[r²SCAN+rVV10] SrTh3Bi4 [Cmmm]: ΔE_f = -0.88 eV per atom
[r²SCAN+rVV10] CsHoCdTe3 [Cmcm]: ΔE_f = -1.29 eV per atom
[r²SCAN+U] triclinic CuCrO4 [P-1]: ΔE_f = -1.36 eV per atom
[r²SCAN] orthorhombic Zr3ZnC [Cmcm]: ΔE_f = -0.59 eV per atom
[r²SCAN+rVV10] monoclinic ZnTiNb2O8 [P2]: ΔE_f = -2.85 eV per atom
[r²SCAN] 1T-PdTe2: ΔE_f = -0.33 eV per atom [measured: formation enthalpy -75.75 kJ/mol (298.15 K, solution calorimetry)]
[optB86b-vdW] monoclinic Ac2C2I [C2/c]: ΔE_f = -0.67 eV per atom
[r²SCAN+rVV10] tetragonal Y4Se7 [P-42m]: ΔE_f = -1.98 eV per atom
[r²SCAN] monoclinic Sc6Sb5S [C2/m]: ΔE_f = -1.26 eV per atom
[r²SCAN+rVV10] orthorhombic CaHfO3: ΔE_f = -3.71 eV per atom [measured: formation enthalpy -425.1 kcal/mol (298 K)]
[r²SCAN+rVV10] cubic Mg4Rh7P6 [Im-3m]: ΔE_f = -0.84 eV per atom
[r²SCAN] scheelite-type BaMoO4 [I41/a]: ΔE_f = -2.77 eV per atom [measured: formation enthalpy -370 kcal/mol (298 K)]
[r²SCAN] orthorhombic HfZrCu2Ga2 [Pmc21]: ΔE_f = -0.47 eV per atom
[r²SCAN] tetragonal BaRh2Ga2 [I4/mmm], spin-paired calculation: ΔE_f = -0.71 eV per atom
[r²SCAN] rhombohedral Fe2Be3B [R-3m]: ΔE_f = -0.23 eV per atom
[r²SCAN] orthorhombic VCoSi [Pnma]: ΔE_f = -0.55 eV per atom
[r²SCAN] SrLaBi [I4/mmm]: ΔE_f = -0.94 eV per atom
[r²SCAN] tetragonal La2Pd4GaGe3 [P-4m2]: ΔE_f = -0.90 eV per atom
[r²SCAN+rVV10] tetragonal MgInGaS4 [I-4]: ΔE_f = -1.03 eV per atom
[r²SCAN+U] cubic Ni7O8 [Fm-3m]: ΔE_f = -1.17 eV per atom
[r²SCAN] YPdAu2 [P4/mmm]: ΔE_f = -0.69 eV per atom
[r²SCAN] orthorhombic PbIn2O5 [Pnma]: ΔE_f = -1.40 eV per atom
[r²SCAN] TiNi3Al2 [P-3m1]: ΔE_f = -0.64 eV per atom
[r²SCAN] cubic Mg3MnTe4 [P-43m]: ΔE_f = -0.94 eV per atom
[PBEsol] DyB2C2 [P4/mbm]: ΔE_f = -0.49 eV per atom
[r²SCAN] YU2Ni9 [R-3m]: ΔE_f = -0.29 eV per atom
[r²SCAN] monoclinic La4C5Cl2 [C2/m]: ΔE_f = -1.04 eV per atom
[r²SCANh] tetragonal Er2Be2SiO7 [P-421m]: ΔE_f = -3.51 eV per atom
[r²SCAN] orthorhombic MgMnFe [Amm2]: ΔE_f = 0.13 eV per atom
[r²SCAN+rVV10] tetragonal La4Bi2Te [I4/mmm]: ΔE_f = -1.30 eV per atom
[rev-vdW-DF2] tetragonal SrSbSe2F [P4/nmm]: ΔE_f = -1.78 eV per atom
[HSE06] orthorhombic Mg3Se2S [Cmc21]: ΔE_f = -1.47 eV per atom